compound	symmetry	functional	remark	net spin moment [μB/atom]
PrGaO3	Pnma	r²SCAN+rVV10	4f moments left out	0.0
CaMg31Ge16	I-43m	B3LYP	-	0.0
Zr2SnO6	C2/m	r²SCAN+U	-	0.0
NdTa2N4	Cmcm	DFT (r2SCAN)	4f moments left out	0.0